Q: What does PBEsol give for ZrMnAu (#12) (-2% biaxial strain in the (010) plane)?
A: The lattice constant a is 10.70 Å, the lattice constant b is 3.137 Å, the lattice constant c is 6.495 Å, the density is 11.14 g/cm³, the mean distance to the nearest neighbour is 2.704 Å and the shortest distance from Au to its first shell of neighbours is 2.690 Å.

Task: estimate the PBEsol result for Sr$_{2}$HfTiO$_{6}$ (#123) (at 10 GPa) (remark: doubtful).
Answer: hole mass (harmonic mean over directions) 1.174 m_e

Q: What does PET-MAD-S 1.6 (machine-learned potential) give for triclinic Li4H4SeSO10 (P1, #1) (ε_[100] = -1%, uniaxial)?
A: The volume is 11 Å³ per atom.

Task: estimate the r2SCAN result for Zr$_{2}$TiPtSi$_{4}$ (#6) (-1% biaxial strain in the (100) plane).
Answer: longest distance from Si to its first shell of neighbours 2.961 Å and strain normal to the (100) plane 0.972 %

Task: estimate the PBEsol result for EuCd$_{2}$Ag$_{3}$ (#65).
Answer: net moment 1.2 μB per atom

Q: What does r2SCAN give for In$_{2}$B$_{4}$N$_{3}$P$_{3}$ (#8) (remark: doubtful: it includes the strain energy of another functional's geometry)?
A: The energy of formation is -0.1 eV per atom.

Q: What does PET-MAD-S 1.6+D3(BJ) (machine-learned potential) give for trigonal Se (P3221) (-1% biaxial strain in the (0001) plane) (remark: doubtful: it relaxed to a cell whose proportions differ from the given one's by over 8%)?
A: The energy relative to the unstrained cell is 0.294 meV/atom and the mean in-plane stress, positive in tension is -0.178 GPa.

Q: What does PBEsol give for Mn2CoPdGe2 (P-6m2) (on the lattice of Mn2CoNiGe2)?
A: The density of states within about 0.2 eV of the Fermi level is 0.759 states/eV per atom, the spin polarisation near the Fermi level is -18.36 % and the largest spin moment on one atom is 2.412 μB.